Computed values

We ran DFT-LDA on gamma titanium monoaluminide and found that its frequency of the lowest Γ-point optical mode (negative values denote imaginary frequencies) is 272.5 cm^-1.